compound & space group & system & functional & result \\
\hline
trigonal AgZn4Al7 & P-3m1 & - & r²SCAN & average volume per atom 15.6 Å³ per atom \\
monoclinic Y2Mg3Ga2 & C2/m & - & r²SCAN & average net Bader charge per Y atom 1.48 e; average net Bader charge per Mg atom 0.66 e; average net Bader charge per Ga atom -2.47 e \\
tetragonal ScPt5Ge & P4/mmm & - & r²SCAN & 3d orbital population per Sc atom (occupied states) 1.8; barycentre of the filled part of the Sc 3d band referenced to the Fermi energy -2.99 eV; 5d orbital population per Pt atom (occupied states) 9.0; barycentre of the filled part of the Pt 5d band referenced to the Fermi energy -3.25 eV; 4s orbital population per Ge atom (occupied states) 1.4; barycentre of the filled part of the Ge 4s band referenced to the Fermi energy -9.85 eV \\
CsNaCdSe2 & I-4m2 & - & r2SCAN+rVV10 & average volume per atom 30.0 Å³ per atom \\
ScMgZr & P4/nmm & - & r²SCAN & average volume per atom 23.4 Å³ per atom \\
triclinic C14H5AsO5S2W & P-1 & - & r2SCAN+rVV10 & 4s orbital population per As atom (occupied states) 1.4; DOS-weighted average of E − E_VBM over occupied As 4s states -11.28 eV; 4p orbital population per As atom (occupied states) 2.9; DOS-weighted average of E − E_VBM over occupied As 4p states -3.83 eV; 2p orbital population per O atom (occupied states) 4.4; DOS-weighted average of E − E_VBM over occupied O 2p states -7.10 eV \\
tetragonal La2IrPd3Sn4 & P-4m2 & Mössbauer signal from 119Sn nuclei & r²SCAN & ⟨δ⟩ relative to CaSnO3 or SnO2 1.70 mm/s \\
orthorhombic ZrSn2 & Fddd & - & r²SCAN & EFG Vzz (Zr) -2.32 ×10²¹ V/m²; electric field gradient asymmetry η at the zirconium nucleus 0.10; magnitude of e²qQ/h at the Zr site 9.87 MHz; highest Zr NQR frequency 2.96 MHz; EFG Vzz (Sn) -15.6 ×10²¹ V/m²; electric field gradient asymmetry η at the tin nucleus 0.57 \\
monoclinic Pd8Bi2As & C2/m & - & r²SCAN & interband part of Im ε(ω) at a photon energy of 0.5 eV 70; interband part of Im ε(ω) at a photon energy of 0.75 eV 53; interband part of Im ε(ω) at a photon energy of 1 eV 41; interband part of Im ε(ω) at a photon energy of 1.25 eV 30; interband part of Im ε(ω) at a photon energy of 1.5 eV 25; interband part of Im ε(ω) at a photon energy of 2 eV 19 \\
SrCoIO6 & P312 & - & HSE06 & theoretical energy band gap 4.18 eV \\
hexagonal Li3Sb & P63/mmc & - & r2SCAN + SOC & magnitude of the valence-band spin splitting 0.00 meV; spin-splitting coefficient αVB 0.00 eV Å; conduction-band spin splitting 0.00 meV; spin-splitting coefficient αCB 0.00 eV Å \\
SrAg5In & I-4m2 & - & r²SCAN & 4d orbital population per Ag atom (occupied states) 9.9; barycentre of the filled part of the Ag 4d band referenced to the Fermi energy -4.98 eV; 5s orbital population per In atom (occupied states) 1.4; barycentre of the filled part of the In 5s band referenced to the Fermi energy -5.98 eV; 5p orbital population per In atom (occupied states) 2.8; barycentre of the filled part of the In 5p band referenced to the Fermi energy -2.93 eV \\
cubic Lu2Fe2O7 & Fd-3m & - & r2SCAN+U & 2p orbital population per O atom (occupied states) 5.0; barycentre of the filled part of the O 2p band referenced to the Fermi energy -3.17 eV \\
Sr3H5Cl & Cmcm & - & r²SCAN & enthalpy of formation -1.02 eV/atom \\
cubic ZrCoZnIn & F-43m & - & r²SCAN & bulk elastic modulus 113 GPa \\
orthorhombic SrYAuTe3 & Cmcm & - & r2SCAN+rVV10 & average net Bader charge per Sr atom 1.50 e; average net Bader charge per Y atom 1.87 e; average net Bader charge per Au atom -0.47 e; average net Bader charge per Te atom -0.96 e \\
monoclinic Ti2CoPt & P2/m & - & r²SCAN & partial DOS of Ti 3d states at EF per eV and Ti atom 0.77; partial DOS of Co 3d states at EF per eV and Co atom 0.27; partial DOS of Pt 5d states at EF per eV and Pt atom 0.30 \\
brannerite-type copper metavanadate & C2/m & - & r2SCAN shifted to the HSE06 gap & E_onset (direct absorption, α = 1/μm) 3.49 eV; theoretical absorption onset energy minus bandgap 0.17 eV; E_onset (direct absorption, α = 10/μm) 3.86 eV; direct contribution to the absorption coefficient at 589 nm 0.00 per μm; photovoltaic efficiency limit of a 0.5 μm film from direct optical transitions 1.3 % \\
tetragonal Rb2KNiF6 & I4/mmm & - & HSE06 & largest unsigned sphere-projected magnetic moment among nickel sites 0.83 μ_B \\
Tl2ReBr6 & Fm-3m & - & r2SCAN+rVV10 & m*_DOS (electrons) 1.4 m₀; effective density of states in the conduction band at 300 K 3.9e+19 per cm³; ΔE to next CB (same spin) 0.16 eV; effective mass of holes 2.2 m₀; hole DOS effective mass 3.3 m₀; Nv at 300 K 1.5e+20 per cm³ \\
hexagonal La10Ge3Sb3 & P-62m & - & r²SCAN & EFG Vzz (Ge) 4.56 ×10²¹ V/m²; electric field gradient asymmetry η at the germanium nucleus 0.87; magnitude of e²qQ/h at the Ge site 21.6 MHz; highest Ge NQR frequency 3.37 MHz; EFG Vzz (Sb) 6.42 ×10²¹ V/m²; electric field gradient asymmetry η at the antimony nucleus 0.31 \\
Li3US4 & P2/c & - & r²SCAN & electron effective mass along c 19 m₀ \\
tetragonal LaMg4Si2 & P4_2/mnm & - & r²SCAN & enthalpy of formation -0.33 eV/atom \\
tetragonal Ca2Cu3InGa4 & P-4m2 & - & r²SCAN & 4s orbital population per Ga atom (occupied states) 1.3; barycentre of the filled part of the Ga 4s band referenced to the Fermi energy -6.30 eV; 4p orbital population per Ga atom (occupied states) 2.6; barycentre of the filled part of the Ga 4p band referenced to the Fermi energy -2.67 eV \\
triclinic C28H30MnN6O8S2 & P-1 & - & r2SCAN+rVV10 & Pugh ratio (K/G) 3.33; vl 3.66 km s⁻¹; transverse sound velocity 1.70 km s⁻¹; average acoustic velocity 1.91 km s⁻¹; TD 263 K; lower limit of lattice thermal conductivity 0.84 W/(m K) \\
V2Te2O9 & Fdd2 & - & r²SCAN & bulk elastic modulus 40 GPa \\
Cs2NpF7 & C2/c & - & r2SCAN+U & EFG Vzz (Cs) 3.28 ×10²¹ V/m²; electric field gradient asymmetry η at the cesium nucleus 0.95; magnitude of e²qQ/h at the Cs site 0.272 MHz; highest Cs NQR frequency 0.053 MHz \\
orthorhombic KSr2Cd2Sb3 & Pnma & - & r2SCAN+rVV10 & theoretical minimum vertical gap between the valence and conduction bands 0.45 eV; theoretical Eg (with SOC) 0.27 eV \\
Ta2Zn3Ge & P63/mmc & - & r²SCAN & EFG Vzz (Ta) 2.33 ×10²¹ V/m²; electric field gradient asymmetry η at the tantalum nucleus 0.00; magnitude of e²qQ/h at the Ta site 178 MHz; highest Ta NQR frequency 38.2 MHz; EFG Vzz (Zn) -2.90 ×10²¹ V/m²; electric field gradient asymmetry η at the zinc nucleus 0.67 \\
orthorhombic Sr2LaTaN4 & Pmn2_1 & - & r²SCAN & m*_DOS (electrons) 1.2 m₀; effective density of states in the conduction band at 300 K 3.1e+19 per cm³; ΔE to next CB 0.23 eV; effective mass of holes 2.3 m₀; hole DOS effective mass 4.2 m₀; Nv at 300 K 2.1e+20 per cm³ \\
monoclinic NaUS3 & P2_1/m & - & HSE06 & theoretical energy band gap 2.14 eV \\
rhombohedral Cs3TlNp3Se8 & R-3m & - & r2SCAN+rVV10 & theoretical minimum vertical gap between the valence and conduction bands 0.14 eV; theoretical Eg (with SOC) 0.14 eV \\